Calculated properties

r²SCAN + spin-orbit coupling gives Sc2Zr2O7 (#12) a valence spin splitting of 0.00 meV, a valence spin splitting coefficient α of 0.00 eV Å, a conduction spin splitting of 0.00 meV and a conduction spin splitting coefficient α of 0.00 eV Å.
r²SCAN + spin-orbit coupling predicts that RbLiSr2Br6 (#146) has a valence spin splitting of 0.00 meV and a conduction spin splitting of 0.00 meV.
r²SCAN + spin-orbit coupling gives MgCd3Te4 (#38) a valence spin splitting of 0.00 meV, a valence spin splitting coefficient α of 0.09 eV Å, a conduction spin splitting of 0.00 meV and a conduction spin splitting coefficient α of 0.06 eV Å.
r²SCAN + spin-orbit coupling predicts that Pt3TeS8 (#166) has a valence spin splitting of 0.00 meV, a valence spin splitting coefficient α of 0.00 eV Å, a conduction spin splitting of 0.00 meV and a conduction spin splitting coefficient α of 0.00 eV Å.
r²SCAN + spin-orbit coupling predicts that RaBeSiO4 (#8) has a valence spin splitting of 10 meV, a conduction spin splitting of 0.00 meV and a conduction spin splitting coefficient α of 0.06 eV Å.
r²SCAN + spin-orbit coupling gives Sr3Sb2Te2S4 (#166) a valence spin splitting of 0.00 meV, a valence spin splitting coefficient α of 0.00 eV Å, a conduction spin splitting of 0.00 meV and a conduction spin splitting coefficient α of 0.00 eV Å.
r²SCAN + spin-orbit coupling predicts that Bi2SbS4I (#12) has a valence spin splitting of 0.00 meV, a valence spin splitting coefficient α of 0.00 eV Å, a conduction spin splitting of 0.00 meV and a conduction spin splitting coefficient α of 0.00 eV Å.
r²SCAN + spin-orbit coupling predicts that CaSnSiS4 (#11) has a valence spin splitting of 0.00 meV, a valence spin splitting coefficient α of 0.00 eV Å, a conduction spin splitting of 0.00 meV and a conduction spin splitting coefficient α of 0.00 eV Å.
r²SCAN + spin-orbit coupling gives Tl2CaNb2O7 (#12) a valence spin splitting of 0.00 meV, a valence spin splitting coefficient α of 0.00 eV Å, a conduction spin splitting of 0.00 meV and a conduction spin splitting coefficient α of 0.00 eV Å.
r²SCAN + spin-orbit coupling gives Rb3AcV2O8 (P-3m1) a valence spin splitting of 0.00 meV, a valence spin splitting coefficient α of 0.00 eV Å, a conduction spin splitting of 0.00 meV and a conduction spin splitting coefficient α of 0.00 eV Å.
r²SCAN + spin-orbit coupling predicts that barium zirconium trisulfide (#194) has a valence spin splitting of 0.00 meV, a valence spin splitting coefficient α of 0.00 eV Å, a conduction spin splitting of 0.00 meV and a conduction spin splitting coefficient α of 0.00 eV Å.
r²SCAN + spin-orbit coupling predicts that Ba4MgGe2N6 (#70) has a valence spin splitting of 0.00 meV, a valence spin splitting coefficient α of 0.00 eV Å, a conduction spin splitting of 0.00 meV and a conduction spin splitting coefficient α of 0.00 eV Å.
r²SCAN + spin-orbit coupling predicts that RbSr2LaBr8 (#10) has a valence spin splitting of 0.00 meV, a valence spin splitting coefficient α of 0.00 eV Å, a conduction spin splitting of 0.00 meV and a conduction spin splitting coefficient α of 0.00 eV Å.
r²SCAN + spin-orbit coupling predicts that CsGaO2 (#64) has a valence spin splitting of 0.00 meV, a valence spin splitting coefficient α of 0.00 eV Å, a conduction spin splitting of 0.00 meV and a conduction spin splitting coefficient α of 0.00 eV Å.
r²SCAN + spin-orbit coupling predicts that C9H8BrN3O (#2) has a valence spin splitting of 0.00 meV, a valence spin splitting coefficient α of 0.00 eV Å, a conduction spin splitting of 0.00 meV and a conduction spin splitting coefficient α of 0.00 eV Å.
r²SCAN + spin-orbit coupling predicts that Sr3MoO6 (#148) has a valence spin splitting of 0.00 meV, a valence spin splitting coefficient α of 0.00 eV Å, a conduction spin splitting of 0.00 meV and a conduction spin splitting coefficient α of 0.00 eV Å.
r²SCAN + spin-orbit coupling predicts that Zn3InAlO6 (#160) has a valence spin splitting of 0.00 meV and a conduction spin splitting of 0.00 meV.
r²SCAN + spin-orbit coupling predicts that MgB7 (Imma) has a valence spin splitting of 0.00 meV, a valence spin splitting coefficient α of 0.00 eV Å, a conduction spin splitting of 0.00 meV and a conduction spin splitting coefficient α of 0.00 eV Å.
r²SCAN + spin-orbit coupling gives CsYGeS3 (P21/m) a valence spin splitting of 0.00 meV, a valence spin splitting coefficient α of 0.00 eV Å, a conduction spin splitting of 0.00 meV and a conduction spin splitting coefficient α of 0.00 eV Å.
r²SCAN + spin-orbit coupling predicts that C12H18IN (P21) has a valence spin splitting of 22 meV, a valence spin splitting coefficient α of 0.08 eV Å and a conduction spin splitting of 0.00 meV.
r²SCAN + spin-orbit coupling gives Li4PN3 (#9) a valence spin splitting of 0.00 meV and a conduction spin splitting of 0.00 meV.
r²SCAN + spin-orbit coupling gives Ba3Nb2O2(PO4)4 (P-1) a valence spin splitting of 0.00 meV, a valence spin splitting coefficient α of 0.00 eV Å, a conduction spin splitting of 0.00 meV and a conduction spin splitting coefficient α of 0.00 eV Å.
r²SCAN + spin-orbit coupling gives Ba5TeS4 (#12) a valence spin splitting of 0.00 meV, a valence spin splitting coefficient α of 0.00 eV Å, a conduction spin splitting of 0.00 meV and a conduction spin splitting coefficient α of 0.00 eV Å.
r²SCAN + spin-orbit coupling predicts that NbHTe2 (#160) has a valence spin splitting of 17 meV, a valence spin splitting coefficient α of 0.60 eV Å and a conduction spin splitting of 38 meV.